DFT results

Co substituting for Ni in inverse spinel NiFe2O4 (Imma) (1 in 4) was studied in r²SCAN+rVV10, where its substitutional energy equals -0.25 eV. Sn substituting for Ga in CsGaH4 (Pnma) (12.5% Sn) was studied in DFT-r2SCAN, where its total spin magnetic moment of the cell equals 1 μ_B and its largest atomic spin magnetic moment equals 0.180 μ_B. Within DFT-r2SCAN, Mn₄Ga₄Al₃In (Imm2) (remark: doubtful) is found to have a ΔE_f of -0.12 eV/atom. Ti₅Co₄Al (P4/mmm) was studied in DFT-PBEsol, where its cell volume per atom equals 13.4 Å³ per atom. Within r²SCAN+SOC, a HfZrTa₂Si₂(100) slab (I4mm) (5.7 Å thick layer) is found to have a density of states within about 0.2 eV of the Fermi energy of 1.027 states/eV per atom. Within DFT-r2SCAN, the (10-10) surface of NaLiNb2Se4 (P-3m1) (6.1 Å film) is found to have an IP of 4.56 eV. BaSrTa₂N₂O₄ (Cm) was studied in DFT-PBEsol, where its harmonic average of the effective mass of holes over crystal directions equals 0.405 m₀ and its median ħω of optical transitions equals 4.453 eV. Within GAM, Si replacing Sb (SiSb) (next to 3 Al and 1 Ga) in Ga₃Al₅As₆Sb₂ (Cm) (1 of 6 replaced) is found to have a computed electronic gap between occupied and empty levels of 0.000 eV. CsAgRuBr₃Cl₃ (P1) was studied in DFT-HSE06, where its net magnetic moment μ equals 0.22 Bohr magnetons per atom. Within r²SCAN+rVV10, Ge replacing Ga (GeGa) (site 2 of 6) in Ga₃AlP₃Sb (P3m1) (1 of 18 replaced) is found to have a substitutional energy of 1.33 eV. Neutral antisite Sc on the Se sublattice (ScSe) (5-fold site) in La₃Y₃ScSe₈ (R-3m) (simulation box of 30 atoms) was studied in DFT-r2SCAN, where its density of states within about 0.4 eV of the Fermi energy equals 0.543 states/eV per atom. SnSiBi₂Te₆ (P31m) was studied in vdW-DF-C09, where its ΔE_f equals -0.16 eV/atom.